{"formula": "chlorine-passivated Si(100)-2×1 surface with a single Cl on every dimer atom", "case": "F atom (in F2S, which has no bond to the surface; bonded to S; one of 2 alike) of reacted SF4 (split into F2S (with no bond to the surface) and 2 × F (on Si)), θ = 0.85 nm⁻²", "xc": "HSE06 ΔSCF on r2SCAN+rVV10 geometries", "remark": "its lab check passed, but had no case like this; other products may be lower; less sure, as electrons probably drifted into a level that the hole pulls down", "core-level F 1s binding energy (from the vacuum level of the adsorbate-free surface, calibrated to one measured line) [eV]": 691.97}
{"formula": "HfO2(001) (monoclinic, clean surface)", "case": "F atom (in C5HF6O2; bonded to C, and to Hf of the surface) of reacted hexafluoroacetylacetone (enol) (split into C5HF6O2 (on Hf and O) and H (on O)), θ = 0.95 nm⁻²", "xc": "HSE06 ΔSCF on r2SCAN+rVV10 geometries", "remark": "its lab check passed, but had no case like this; the surface is metastable, as it has a lower form; other products may be lower", "core-level F 1s binding energy (from the vacuum level of the adsorbate-free surface, calibrated to one measured line) [eV]": 693.19}
{"formula": "La2O3(0001) (hexagonal, hydroxylated, 10.0 OH/nm²)", "case": "F atom (bonded to La of the surface; accepting 3 H bonds from O) of reacted HF (split into F (on La) and H (on O)), θ = 0.83 nm⁻²", "xc": "r2SCAN ΔSCF on r2SCAN+rVV10 geometries", "remark": "its lab check passed, but had no case like this; one of several forms of this termination; the surface is metastable, as it has a lower form; other products may be lower; a little less sure, as it converged slowly", "core-level F 1s binding energy (from the vacuum level of the adsorbate-free surface, calibrated to one measured line) [eV]": 687.21}
{"formula": "bare (0001) β-Si3N4", "case": "F atom (bonded to Si of the surface; F-surface Si 1.58 Å) of reacted CF4 (split into CF2 (on N) and 2 × F (on Si)), θ = 0.67 nm⁻²", "xc": "r2SCAN ΔSCF on r2SCAN+rVV10 geometries", "remark": "its lab check passed, but had no case like this; the surface is metastable, as it has a lower form; other products may be lower", "core-level F 1s binding energy (from the vacuum level of the adsorbate-free surface, calibrated to one measured line) [eV]": 691.06}
{"formula": "bare bixbyite In2O3(111)", "case": "F atom (in F5W; bonded to W; F-W 1.83 Å; one of 2 alike) of reacted WF6 (split into F5W (on In and O) and F (on In)), coverage 0.56 per nm²", "xc": "PBEsol ΔSCF on r2SCAN+rVV10 geometries", "remark": "its lab check passed, but had no case like this; other products may be lower; less sure, as electrons probably drifted into a level that the hole pulls down", "core-level F 1s binding energy (from the vacuum level of the adsorbate-free surface, calibrated to one measured line) [eV]": 691.51}
{"formula": "Si4O5N2-on-silicon system with (001) substrate orientation", "case": "added F atom (bonded to 1 Si at 1.62 Å; 0.6 Å into the Si from the interface) at a regular Si-Si bond with added F (charge 0; spin moment 1 μB; 0.9 Å into the Si from the interface) in a stack", "xc": "PBEsol ΔSCF on HSE06 geometries", "remark": "atoms' shifts narrowly missed their lab check; one small model of the interface; the mean of any spin-split line; a bond of the stack has broken", "core-level F 1s binding energy (from the valence band maximum of Si, calibrated to one measured line) [eV]": 685.65}
{"formula": "clean Cu2O(111) surface", "case": "F atom (bonded to Cu of the surface) of reacted HF (split into F (on Cu) and H (on O)), θ = 0.81 nm⁻²", "xc": "PBEsol ΔSCF on r2SCAN+rVV10 geometries", "remark": "its lab check passed, but had no case like this; another termination may be more stable; the surface is metastable, as it has a lower form; includes a rearrangement of the slab; other products may be lower", "core-level F 1s binding energy (from the vacuum level of the adsorbate-free surface, calibrated to one measured line) [eV]": 688.13}
{"formula": "bare Cu(100) surface", "case": "F atom (in FN; bonded to N) of reacted NF3 (split into FN (on Cu) and 2 × F (on Cu)), θ = 0.99 nm⁻²", "xc": "RPBE ΔSCF on r2SCAN+rVV10 geometries", "remark": "its lab check passed, but had no case like this; other products may be lower", "core-level F 1s binding energy (from the Fermi level, calibrated to one measured line) [eV]": 683.69}
{"formula": "clean GaN(10-10) surface", "case": "F atom (bonded to B, and to Ga of the surface) of intact adsorbed BF3, θ = 1.01 nm⁻²", "xc": "r2SCAN ΔSCF on r2SCAN+rVV10 geometries", "remark": "its lab check passed, but had no case like this; partly dissociated, with a bond stretched by over 18%", "core-level F 1s binding energy (from the vacuum level of the adsorbate-free surface, calibrated to one measured line) [eV]": 690.79}
{"formula": "HfO2 on Ge(001)", "case": "added F atom (bonded to 1 Ge at 1.72 Å; 0.9 Å into the amorphous HfO2 from the interface) at a Ge dangling bond (backed by two Ge and one O) with added F (charge 0; 0.2 Å into the amorphous HfO2 from the interface) in a stack", "xc": "PBEsol ΔSCF on HSE06 geometries", "remark": "atoms' shifts narrowly missed their lab check; one small model of the interface", "core-level F 1s binding energy (from the valence band maximum of Ge, calibrated to one measured line) [eV]": 684.59}
{"formula": "bare Pd(111) surface", "case": "F atom (bonded to C; one of 6 alike) of intact adsorbed hexafluoroacetylacetone (enol), θ = 0.95 nm⁻²", "xc": "RPBE ΔSCF on r2SCAN+rVV10 geometries", "remark": "its lab check passed, but had no case like this", "core-level F 1s binding energy (from the Fermi level, calibrated to one measured line) [eV]": 686.99}
{"formula": "TiN(111) slab capped by a complete layer of NH in place of the next N plane", "case": "F atom (bonded to Ti of the surface; one of 2 alike) of reacted ClF3 (split into ClF2 (on Ti) and F (on Ti)), θ = 1.08 nm⁻²", "xc": "PBEsol ΔSCF on r2SCAN+rVV10 geometries", "remark": "its lab check passed, but had no case like this; an idealized termination; other products may be lower", "core-level F 1s binding energy (from the Fermi level, calibrated to one measured line) [eV]": 684.12}
{"formula": "clean AlN(10-10) surface", "case": "F atom (bonded to Al of the surface; the higher in binding energy of 2 such) of reacted MoF6 (split into F4Mo (on Al and N) and 2 × F (on Al)), θ = 1.08 nm⁻²", "xc": "r2SCAN ΔSCF on r2SCAN+rVV10 geometries", "remark": "its lab check passed, but had no case like this; other products may be lower", "core-level F 1s binding energy (from the vacuum level of the adsorbate-free surface, calibrated to one measured line) [eV]": 689.22}
{"formula": "amorphous SiO2/monolayer MoS2 stack", "case": "added F atom (bonded to 2 Mo at 2.12 to 2.13 Å with an angle of 95°; 1.8 Å into the monolayer MoS2 from the interface) at an S vacancy with added 2 F (charge -1; spin moment 1 μB; 0.7 Å into the monolayer MoS2 from the interface) in a stack", "xc": "HSE06 ΔSCF on HSE06+D3(BJ) geometries", "remark": "atoms' shifts narrowly missed their lab check; one small model of the interface; the mean of any spin-split line; includes a wider rearrangement of the stack; atoms move off their sites", "core-level F 1s binding energy (from the valence band maximum of monolayer MoS2, calibrated to one measured line) [eV]": 683.02}
{"formula": "ZnO(10-10) (wurtzite), fluorinated, 11.9 F per square nanometre", "case": "F atom (bonded to 3 Zn of the surface) of reacted HF (split into F (on Zn) and H (on O)), θ = 0.75 nm⁻²", "xc": "HSE06 ΔSCF on r2SCAN+rVV10 geometries", "remark": "its lab check passed, but had no case like this; the surface is metastable, as it has a lower form; other products may be lower", "core-level F 1s binding energy (from the vacuum level of the adsorbate-free surface, calibrated to one measured line) [eV]": 691.55}
{"formula": "amorphous SiO2 with 4.1 OH per nm²", "case": "F atom (in F3Nb; bonded to Nb; one of 3 alike) of the adsorbed product of the step O-H* + O-NbF4* → (O)2NbF3* + HF (earlier: NbF5 monomer binds at O-H and loses F as HF), coverage 0.69 per nm²", "xc": "PBEsol ΔSCF on r2SCAN+rVV10 geometries", "remark": "its lab check passed, but had no case like this; one small patch, and a learned potential made the glass; the surface is metastable, as it has a lower form; the product may have lower forms", "core-level F 1s binding energy (from the vacuum level of the adsorbate-free surface, calibrated to one measured line) [eV]": 691.00}
{"formula": "amorphous Al2O3 with a surface OH density of 7.2 nm⁻²", "case": "F atom (in a molecule with no bond to the surface; bonded to C; one of 8 alike) of intact adsorbed octafluorocyclobutane, θ = 0.90 nm⁻²", "xc": "PBEsol ΔSCF on r2SCAN+rVV10 geometries", "remark": "its lab check passed, but had no case like this; one small patch, and a learned potential made the glass; the surface is metastable, as it has a lower form; a bond of the surface opens", "core-level F 1s binding energy (from the vacuum level of the adsorbate-free surface, calibrated to one measured line) [eV]": 693.25}
{"formula": "Al2O3 on (0001) GaN", "case": "added F atom (bonded to 2 Ga at 1.94 to 2.04 Å with an angle of 123°; 1.8 Å into the GaN from the interface at the Ga face (0001) of GaN) at an N vacancy with added 2 F (charge +1; 1.1 Å into the GaN from the interface at the Ga face (0001) of GaN) in a stack", "xc": "PBEsol ΔSCF on HSE06 geometries", "remark": "atoms' shifts narrowly missed their lab check; one small model of the interface; the glass has partly ordered; includes a wider rearrangement of the stack", "core-level F 1s binding energy (from the valence band maximum of GaN, calibrated to one measured line) [eV]": 684.72}
{"formula": "bare Mo(110) surface", "case": "F atom (bonded to Ta, and to Mo of the surface; one of 3 alike) of intact adsorbed TaF5, θ = 0.89 nm⁻²", "xc": "r2SCAN ΔSCF on r2SCAN+rVV10 geometries", "remark": "its lab check passed, but had no case like this; partly dissociated, with a bond stretched by over 18%", "core-level F 1s binding energy (from the Fermi level, calibrated to one measured line) [eV]": 684.95}
{"formula": "all-amorphous HfO2-on-Al2O3 stack", "case": "added F atom (bonded to 1 Al at 1.91 Å and 1 Hf at 2.12 Å with an angle of 139°; 0.1 Å into the amorphous Al2O3 from the interface) at an O vacancy with added F (charge +1; 0.1 Å into the amorphous Al2O3 from the interface) in a stack", "xc": "PBEsol ΔSCF on HSE06 geometries", "remark": "atoms' shifts narrowly missed their lab check; one small model of the interface; includes a wider rearrangement of the stack; atoms move off their sites", "core-level F 1s binding energy (on a scale that puts the mean O 1s line of the amorphous Al2O3 at 531 eV, calibrated to one measured line of each element) [eV]": 685.10}
{"formula": "ZrO2(-111) (monoclinic, clean surface)", "case": "F atom (in F3S; bonded to S) of reacted SF4 (split into F3S (on O and Zr) and F (on Zr)), θ = 0.75 nm⁻²", "xc": "HSE06 ΔSCF on r2SCAN+rVV10 geometries", "remark": "its lab check passed, but had no case like this; other products may be lower", "core-level F 1s binding energy (from the vacuum level of the adsorbate-free surface, calibrated to one measured line) [eV]": 692.75}
{"formula": "anatase TiO2(001) hydroxylated to 4.7 terminal OH groups/nm²", "case": "F atom (bonded to Cl) of intact adsorbed ClF3, θ = 0.78 nm⁻²", "xc": "r2SCAN ΔSCF on r2SCAN+rVV10 geometries", "remark": "its lab check passed, but had no case like this; the real surface's full reconstruction is left out; partly dissociated, with a bond stretched by over 18%; less sure, as electrons probably drifted into a level that the hole pulls down", "core-level F 1s binding energy (from the vacuum level of the adsorbate-free surface, calibrated to one measured line) [eV]": 689.49}
{"formula": "bare NiSi(010), in the setting Pnma, whose b is the shortest axis", "case": "F atom (bonded to Ta, and to Ni of the surface) of intact adsorbed TaF5, coverage 0.89 per nm²", "xc": "RPBE ΔSCF on r2SCAN+rVV10 geometries", "remark": "its lab check passed, but had no case like this; the thin slab distorts; the surface is metastable, as it has a lower form; partly dissociated, with a bond stretched by over 18%; at best metastable, as a reacted form is lower", "core-level F 1s binding energy (from the Fermi level, calibrated to one measured line) [eV]": 684.95}